We ran r²SCAN+rVV10 on Au2InTe3 in Cc, no. 9 and found that its single-crystal elastic constant C44 is 8.5 GPa, its single-crystal elastic constant C55 is 11.4 GPa, its single-crystal elastic constant C66 is 14.7 GPa, its single-crystal elastic constant C15 is 6.6 GPa, its single-crystal elastic constant C25 is -6.0 GPa and its single-crystal elastic constant C35 is -0.9 GPa.